Calculated properties

crystal & space group & theory & formation enthalpy [eV atom⁻¹] \\
\hline
BaTl2Sb & P4mm & r2SCAN+rVV10 & -0.62 \\
Gd3YTa12O36 & Cm, monoclinic & r²SCAN & -3.30 \\
InSb3Se6 & P21/m & r2SCAN+rVV10 & -0.38 \\
Ba6ThO8 & Fm-3m, cubic & r²SCAN & -3.02 \\